Within DFT-r2SCAN, Co2Pd6Cu (space group P-6m2) is found to have a unscreened plasma energy of free electrons of 5.52 eV, a least unscreened plasma energy over polarisations of 2.52 eV, a lowest plasmon of 7.96 eV, a plasmonic quality −ε1/ε2 at 633 nm of 0.52, a sunlight absorbed by an opaque piece of 30 % and a daylight through a 10 nm film of 21 %.
Within DFT-r2SCAN, DyRuAsO (space group P4/nmm) is found to have a unscreened plasma energy of free electrons of 2.83 eV, a least unscreened plasma energy over polarisations of 0.42 eV, a lowest plasmon of 17.03 eV, a sunlight absorbed by an opaque piece of 60 %, a daylight through a 10 nm film of 25 % and a width of hyperbolic range of 0.35 eV.